- tetragonal MnMo₂B₂ in P4/mbm, No. 127, (110) face, top layer B, then Mo₂B₂: DFT-r2SCAN work function 4.91 eV